Computed values

TM predicts that K2Na2HgAs2 in R-3m (remark: doubtful: it includes the strain energy of another functional's geometry) has an energy of formation of -0.36 eV/atom.
DFT (r2SCAN) predicts that the neutral oxygen vacancy (next to 1 Mo, 1 Nb and 1 V) in VMo2NbO8 in Cmmm (24-atom cell) (remark: not the ground state) has a mean outward shift of the defect site's first shell of neighbours of 0.044 Å and a largest shift of a host atom of 0.140 Å.
DFT (r2SCAN) gives silicon at the arsenic position in BaZrAs2O8 in P-3 (1 in 6) a substitution energy of -2.48 eV.
PET-OMat-S (machine-learned potential) gives silver at the indium position in Mg5PdIn in P4/mmm (1 in 4) a substitution energy of -0.01 eV.
hybrid DFT (HSE06) gives a neutral Ag vacancy in AgZn4 in C2/m (30-atom cell) a density of states within about 0.4 eV of the Fermi level of 0.235 states/eV per atom.
DFT (r2SCAN) gives Ta16AgAu in C2/m a mean distance from Au to its 14 nearest neighbours of 3.058 Å and a mean distance from Ag to its 14 nearest neighbours of 3.057 Å.
DFT (PBEsol) predicts that Sc2AlN3 in C2/m has a calculated band gap of 0.34 eV.
hybrid DFT (HSE06) gives a thin (100)-oriented layer of manganese aluminum (about 8 Å thick (on the ordered crystal's own axes)) (remark: doubtful) a work function of 4.72 eV.
TM gives palladium at the rhodium position in Hf2RhNiCu2Al2 in P-4m2 (1 in 4) a density of states within about 0.4 eV of the Fermi level of 0.488 states/eV per atom.
DFT (PBEsol) predicts that the (100) surface of YZrGe in I4/mmm (8.2 Å film) has a surface energy of 1.61 J/m2.
DFT (r2SCAN) predicts that rhenium at the scandium position in rock salt scandium nitride (1 in 16) has a net spin moment of the cell of 2 μB.
rev-vdW-DF2 predicts that SnGeSeTe in Pm has a calculated smallest direct gap of 0.556 eV.
DFT (PBEsol) gives LiScPdSn in F-43m an energy of formation of -0.85 eV/atom.
PET-OMat-S (machine-learned potential) predicts that Hf4Cu4Ge2Si2BiSb3 in Fmm2 has a bulk modulus of 98 GPa.
DFT (PBEsol) predicts that tantalum at the zirconium position in Ba2ZrTiO6 in P4mm (1 in 4) (remark: doubtful) has a net spin moment of the cell of 0.259 μB and a largest spin moment on one atom of 0.033 μB.
hybrid DFT (HSE06) gives the neutral calcium vacancy in Ca2Pt3Zn in R-3m (24-atom cell) a density of states within about 0.4 eV of the Fermi level of 0.323 states/eV per atom.
MACE-MPA-0 (machine-learned potential) gives In2Ga4PAs5 in P3m1 an elastic constant C44 of 23.09 GPa, a Poisson's ratio (Hill average) of 0.298 and a Vickers hardness (empirical estimate) of 4.147 GPa.
DFT (PBEsol) gives an isolated sheet of Hf2ZrPbS4Te4 a work function of 5.54 eV.
SevenNet-0 (machine-learned potential) predicts that Co2Ni2InSb in P-6m2 (remark: not the ground state) has an energy of formation of 0.04 eV/atom.
optB88-vdW gives the (101) surface of Hf2AgZn2 in P4/mbm (10.2 Å film) a work function of 4.01 eV.
hybrid DFT (HSE06) predicts that a neutral Se vacancy in PtBi2Se in R-3m (28-atom cell) has a density of states within about 0.4 eV of the Fermi level of 0.423 states/eV per atom.
DFT (r2SCAN) gives a neutral W vacancy in WMoGe4 in Cmmm (36-atom cell, from the pure elements) a defect formation energy of 1.64 eV.
DFT (r2SCAN) gives the neutral copper vacancy (site 1 of 2) in TiCu3S4 in I-42m (32-atom cell) a density of states within about 0.4 eV of the Fermi level of 0.731 states/eV per atom.
DFT (r2SCAN) gives the (110) surface of Y5IrZn4 in P4/mmm (4.9 Å film) a density of states within about 0.2 eV of the Fermi level of 0.994 states/eV per atom.
BEEF-vdW gives a neutral Sb-on-Os antisite in BaOs4Sb12 in Im-3 (34-atom cell, from the pure elements) (remark: doubtful: it includes the strain energy of another functional's geometry) a defect formation energy of 1.33 eV.
BEEF-vdW predicts that antimony at the silicon position (site 5 of 5) in Nb3Si5C8 in P3m1 (20% Sb) has a density of states within about 0.4 eV of the Fermi level of 0.295 states/eV per atom.
DFT (r2SCAN) gives the (11-20) surface of Ba2Rh2Zn in R-3m (8.9 Å film) a mean distance to the nearest neighbour of 2.601 Å, a distance between the film's outermost nuclei of 7.806 Å and a shortest distance between two atoms of 2.541 Å.
DFT (r2SCAN) predicts that the (100) surface of Hf2B3 in Cmcm (6.9 Å film) has a work function of 4.59 eV.
MACE-MPA-0 (machine-learned potential) predicts that Mg2Cd2S3Se in Amm2 has a bulk modulus of 50 GPa.
DFT (LDA) predicts that CaPdSn2 in Cmcm has a density of states within about 0.4 eV of the Fermi level of 0.367 states/eV per atom.
vdW-DF2 gives the (010) surface of LaRuSi2 in P2_1/m (8.2 Å film) a density of states within about 0.2 eV of the Fermi level of 0.600 states/eV per atom.
DFT (r2SCAN) predicts that FeCo5 in P4/mmm has a calculated band gap of 0.00 eV.